Simulation summary

Formula  Space group  System  Theory  Remark  Result  observed
RuO4  C2/c  at 2 GPa  DSH  -  theoretical electronic band gap 5.12 eV  -
Zr2N2O  I4/mmm  +1% biaxial strain in the (100) plane  PBEsol  -  cell volume per atom 17.7 Å³/atom  -
TiPd2O6  P-31m  on the lattice of ZrPd2O6  r2SCAN0  -  theoretical electronic band gap 3.05 eV  -
InFeMnV  F-43m  -  MS-PBEl  doubtful  cell volume per atom 15.2 Å³/atom  -
PbIrBa  P4/nmm  under an applied pressure of 8 GPa  OFR2  -  R(589 nm) 50.90 %; optical constant n at 589 nm 3.012; optical constant k at λ = 589 nm 2.905; optical constant n at 193 nm 1.807; optical constant k at λ = 193 nm 2.006  -
AgGaSe2  P3m1  -  RPA@r2SCAN  -  enthalpy of formation -0.39 eV/atom  AgGaSe2 (I-42d): formation enthalpy -239.4 kJ/mol (298 K, EMF)
AgCuBa2Sb2  P-6m2  -  N12  -  enthalpy of formation -0.63 eV/atom  -
C18H10Cl2  P-1  under an applied pressure of 2 GPa  rVV10  -  lowest ω_opt(Γ) (< 0 if imaginary) 30.43 cm⁻¹  -